At the r2SCAN+U+rVV10 level, Ni2CuNaF7 in C2/c, #15 shows a formation energy of -2.28 eV per atom.